Calculated properties

Sr2AlSi3 [Imm2] by r2SCAN => bulk modulus 55 GPa
HfFe4Sn [F-43m] by r2SCAN => bulk modulus 83 GPa
CaCu2F9 [P321] by r2SCAN => bulk modulus 31 GPa
Ca2ScAlS5 [Cmc2_1] by r2SCAN => bulk modulus 51 GPa
Ba3Sc2Bi4 [C2/m] by r2SCAN+rVV10 => bulk modulus 27 GPa
C15H11N3O3 [Cc] by r2SCAN+rVV10 => bulk modulus 15 GPa
CoNi [P-3m1] by r2SCAN => bulk modulus 220 GPa
Mn3IrSi [P2_13] by r2SCAN => bulk modulus 147 GPa
MgPd5In4 [P4/mmm] by r2SCAN => bulk modulus 127 GPa
LiSr3Be3(BO3)3F4 [R3m] by r2SCAN => bulk modulus 73 GPa
Y2MnF8 [C2/m] by r2SCAN+U => bulk modulus 90 GPa
Sc5RuAu4 [P4/mmm] by r2SCAN => bulk modulus 123 GPa
MoPt [P4/mmm] by r2SCAN => bulk modulus 285 GPa
Ba4AuN [Cmcm] by r2SCAN => bulk modulus 15 GPa
cubic Ba2BiTaO6 [Fm-3m] by r2SCAN => bulk modulus 141 GPa
NbRuIrPt [Pmmm] by r2SCAN => bulk modulus 307 GPa